r2SCAN with half a core hole run on amorphous indium gallium oxide with an atomic In:Ga ratio of 2:1, O atom (neighbours Ga at 1.84 Å (which has 4 O), In at 2.14 Å (5 O), In at 2.15 Å (6 O)), undefected host, quenched structure no. 6, broadening width 1 eV, energies corrected to reproduce the experimental peak in ZnO (remark: not checked against measurements; a learned potential made the glass) finished: O K-edge XANES peak height (absolute cross section, peak 1 of 4) = 1.00 Mb, X-ray absorption cross-section σ at the 2nd of 4 O K-edge peaks = 0.90 Mb, σ_abs at the 3rd of 4 O K-edge peaks = 0.92 Mb, O K-edge absorption cross section at the 4th of 4 peaks = 0.45 Mb
r2SCAN with half a core hole run on amorphous In-Zn oxide (In:Zn = 2:1), O atom (neighbours In at 2.13 Å (which has 5 O), In at 2.16 Å (6 O), In at 2.18 Å (6 O)), defect-free, quenched sample 3, 1 eV broadening, energy scale calibrated to ZnO's measured peak (remark: not checked against measurements; a learned potential made the glass) finished: O K-edge XANES peak height (absolute cross section, peak 1 of 3) = 1.07 Mb, X-ray absorption cross-section σ at the 2nd of 3 O K-edge peaks = 0.91 Mb, σ_abs at the 3rd of 3 O K-edge peaks = 0.99 Mb
r2SCAN with a full core hole run on amorphous indium zinc oxide with an atomic In:Zn ratio of 1:2, O atom (neighbours Zn at 1.99 Å (which has 4 O), In at 2.09 Å (6 O), In at 2.11 Å (5 O), In at 2.43 Å (6 O)), undefected host, quenched structure no. 7, broadening width 1 eV, energies corrected to reproduce the experimental peak in ZnO (remark: not checked against measurements; a learned potential made the glass) finished: O K-edge XANES peak height (absolute cross section, peak 1 of 4) = 0.68 Mb, X-ray absorption cross-section σ at the 2nd of 4 O K-edge peaks = 0.73 Mb, σ_abs at the 3rd of 4 O K-edge peaks = 0.94 Mb, O K-edge absorption cross section at the 4th of 4 peaks = 0.41 Mb
r2SCAN with half a core hole run on amorphous indium zinc oxide with an atomic In:Zn ratio of 1:5, O atom (neighbours Zn at 1.88 Å (which has 3 O), Zn at 2.03 Å (4 O), Zn at 2.03 Å (5 O), In at 2.15 Å (6 O)), undefected host, quenched structure no. 6, broadening width 1 eV, energies corrected to reproduce the experimental peak in ZnO (remark: not checked against measurements; a learned potential made the glass) finished: O K-edge XANES peak height (absolute cross section, peak 1 of 3) = 0.86 Mb, X-ray absorption cross-section σ at the 2nd of 3 O K-edge peaks = 0.91 Mb, σ_abs at the 3rd of 3 O K-edge peaks = 0.67 Mb
r2SCAN with a full core hole run on amorphous gallium zinc oxide with an atomic Ga:Zn ratio of 2:1, O atom (neighbours Ga at 1.86 Å (which has 4 O), Ga at 1.89 Å (4 O), Ga at 1.95 Å (3 O); 3.18 Å from the defect) at an O vacancy (charge 0; the missing O was bonded to 2 Ga and 1 Zn; nearest metals Zn at 1.6 Å, Ga at 1.7 Å, Ga at 2.4 Å, Ga at 3.1 Å and Ga at 3.2 Å), broadening width 1 eV, energies corrected to reproduce the experimental peak in ZnO (remark: not checked against measurements; a learned potential made the glass) finished: O K-edge XANES peak height (absolute cross section, peak 1 of 2) = 1.23 Mb, X-ray absorption cross-section σ at the 2nd of 2 O K-edge peaks = 0.35 Mb
LAK with a full core hole on r2SCAN geometries run on amorphous gallium zinc oxide with an atomic Ga:Zn ratio of 1:1, O atom (neighbours Ga at 1.84 Å (which has 4 O), Zn at 1.90 Å (4 O), Zn at 1.94 Å (4 O)), undefected host, quenched structure no. 8, broadening width 1 eV, energies corrected to reproduce the experimental peak in ZnO (remark: not checked against measurements; a learned potential made the glass) finished: O K-edge XANES peak height (absolute cross section, peak 1 of 2) = 1.23 Mb, X-ray absorption cross-section σ at the 2nd of 2 O K-edge peaks = 0.46 Mb
LAK with a full core hole on r2SCAN geometries run on In2O3 in the amorphous state, O atom (neighbours In at 2.00 Å (which has 5 O), In at 2.08 Å (6 O), In at 2.11 Å (5 O)), undefected host, quenched structure no. 7, broadening width 1 eV, energies corrected to reproduce the experimental peak in ZnO (remark: not checked against measurements; a learned potential made the glass) finished: O K-edge XANES peak height (absolute cross section, peak 1 of 3) = 0.70 Mb, X-ray absorption cross-section σ at the 2nd of 3 O K-edge peaks = 0.92 Mb, σ_abs at the 3rd of 3 O K-edge peaks = 0.58 Mb
LAK with a full core hole on r2SCAN geometries run on non-crystalline In–Ga–Zn oxide with [In]:[Ga]:[Zn] = 1:1:4, O atom (of a hydroxyl; neighbours Zn at 2.03 Å (which has 5 O), Zn at 2.06 Å (4 O), In at 2.33 Å (6 O); H at 0.997 Å; 1.0 Å from the defect) at interstitial H (charge +1; as a hydroxyl; nearest metals Zn at 2.4 Å, In at 2.5 Å, Zn at 2.5 Å, In at 2.6 Å and Zn at 2.7 Å), broadening width 1 eV, energies corrected to reproduce the experimental peak in ZnO (remark: not checked against measurements; a learned potential made the glass; includes a lasting rearrangement of the glass) finished: O K-edge peak absorption cross section (single peak) = 1.70 Mb
r2SCAN with half a core hole run on non-crystalline In–Ga–Zn oxide with [In]:[Ga]:[Zn] = 3:1:2, O atom (neighbours In at 2.12 Å (which has 5 O), Zn at 2.15 Å (4 O), In at 2.17 Å (6 O), In at 2.29 Å (6 O)), undefected host, quenched structure no. 6, broadening width 1 eV, energies corrected to reproduce the experimental peak in ZnO (remark: not checked against measurements; a learned potential made the glass) finished: O K-edge XANES peak height (absolute cross section, peak 1 of 3) = 1.10 Mb, X-ray absorption cross-section σ at the 2nd of 3 O K-edge peaks = 0.86 Mb, σ_abs at the 3rd of 3 O K-edge peaks = 0.41 Mb
r2SCAN with a full core hole run on amorphous indium gallium oxide with an atomic In:Ga ratio of 1:2, O atom (neighbours Ga at 1.91 Å (which has 5 O), In at 2.07 Å (5 O), In at 2.15 Å (7 O)), undefected host, quenched structure no. 3, broadening width 1 eV, energies corrected to reproduce the experimental peak in ZnO (remark: not checked against measurements; a learned potential made the glass) finished: O K-edge XANES peak height (absolute cross section, peak 1 of 3) = 0.92 Mb, X-ray absorption cross-section σ at the 2nd of 3 O K-edge peaks = 0.79 Mb, σ_abs at the 3rd of 3 O K-edge peaks = 0.75 Mb
r2SCAN with half a core hole run on non-crystalline In–Ga–Zn oxide with [In]:[Ga]:[Zn] = 3:2:1, O atom (neighbours Zn at 2.01 Å (which has 5 O), In at 2.11 Å (5 O), In at 2.17 Å (6 O), In at 2.26 Å (6 O)), undefected host, quenched structure no. 6, broadening width 1 eV, energies corrected to reproduce the experimental peak in ZnO (remark: not checked against measurements; a learned potential made the glass) finished: O K-edge XANES peak height (absolute cross section, peak 1 of 3) = 0.72 Mb, X-ray absorption cross-section σ at the 2nd of 3 O K-edge peaks = 1.17 Mb, σ_abs at the 3rd of 3 O K-edge peaks = 0.54 Mb
r2SCAN with a full core hole run on amorphous In-Ga oxide (In:Ga = 1:5), O atom (neighbours Ga at 1.87 Å (which has 5 O), Ga at 1.96 Å (5 O), Ga at 1.99 Å (5 O)), defect-free, quenched sample 4, 1 eV broadening, energy scale calibrated to ZnO's measured peak (remark: not checked against measurements; a learned potential made the glass) finished: O K-edge XANES peak height (absolute cross section, peak 1 of 3) = 1.32 Mb, X-ray absorption cross-section σ at the 2nd of 3 O K-edge peaks = 0.89 Mb, σ_abs at the 3rd of 3 O K-edge peaks = 0.40 Mb
r2SCAN with half a core hole run on non-crystalline In–Ga–Zn oxide with [In]:[Ga]:[Zn] = 2:1:1, O atom (neighbours Ga at 1.88 Å (which has 4 O), Zn at 1.98 Å (4 O), Zn at 2.15 Å (5 O), In at 2.23 Å (6 O)), undefected host, quenched structure no. 8, broadening width 1 eV, energies corrected to reproduce the experimental peak in ZnO (remark: not checked against measurements; a learned potential made the glass) finished: O K-edge XANES peak height (absolute cross section, peak 1 of 3) = 1.25 Mb, X-ray absorption cross-section σ at the 2nd of 3 O K-edge peaks = 1.17 Mb, σ_abs at the 3rd of 3 O K-edge peaks = 0.71 Mb
LAK with a full core hole on r2SCAN geometries run on amorphous gallium zinc oxide with an atomic Ga:Zn ratio of 1:2, O atom (neighbours Zn at 1.94 Å (which has 4 O), Zn at 1.95 Å (4 O), Zn at 1.96 Å (4 O), Zn at 2.10 Å (5 O)), undefected host, quenched structure no. 3, broadening width 1 eV, energies corrected to reproduce the experimental peak in ZnO (remark: not checked against measurements; a learned potential made the glass) finished: O K-edge XANES peak height (absolute cross section, peak 1 of 2) = 1.13 Mb, X-ray absorption cross-section σ at the 2nd of 2 O K-edge peaks = 0.42 Mb
r2SCAN with a full core hole run on amorphous Ga2O3, O atom (neighbours Ga at 1.81 Å (which has 4 O), Ga at 1.83 Å (4 O)), defect-free, quenched sample 5, 1 eV broadening, energy scale calibrated to ZnO's measured peak (remark: not checked against measurements; a learned potential made the glass) finished: O K-edge XANES peak height (absolute cross section, peak 1 of 4) = 1.33 Mb, X-ray absorption cross-section σ at the 2nd of 4 O K-edge peaks = 0.81 Mb, σ_abs at the 3rd of 4 O K-edge peaks = 0.65 Mb, O K-edge absorption cross section at the 4th of 4 peaks = 0.40 Mb
r2SCAN with a full core hole run on non-crystalline In–Ga–Zn oxide with [In]:[Ga]:[Zn] = 1:4:1, O atom (neighbours Ga at 1.93 Å (which has 5 O), In at 2.11 Å (6 O), In at 2.27 Å (6 O)), undefected host, quenched structure no. 2, broadening width 1 eV, energies corrected to reproduce the experimental peak in ZnO (remark: not checked against measurements; a learned potential made the glass) finished: O K-edge XANES peak height (absolute cross section, peak 1 of 5) = 0.92 Mb, X-ray absorption cross-section σ at the 2nd of 5 O K-edge peaks = 0.80 Mb, σ_abs at the 3rd of 5 O K-edge peaks = 0.77 Mb, O K-edge absorption cross section at the 4th of 5 peaks = 0.47 Mb, O K-edge absorption cross section at the 5th of 5 peaks = 0.44 Mb